Within r2SCAN, MgBeTe2 (I-42d, No. 122) is found to have a magnetic moment per atom of 0.00 μ_B/atom.
Within r2SCAN, CdGa2SiN4 (R-3, No. 148) is found to have a magnetic moment per atom of 0.00 μ_B/atom.